Simulation summary

Within HSE06 + SOC, GaAs/Al0.25Ga0.75As0.625P0.375 on GaAs(001) is found to have an electron barrier from the first layer into the second of 0.286 eV, a hole barrier from the first layer into the second of 0.257 eV, a theoretical first layer's gap of 1.30 eV and a theoretical second layer's gap of 1.85 eV.

Within r2SCAN+rVV10 with HSE06 band edges, R-3m KTbS2(10-14) on R-3m BaTiF6(01-12) (remark: 4f levels left out) is found to have a valence offset (film less substrate) of 4.89 eV and a conduction offset (film less substrate) of 1.39 eV.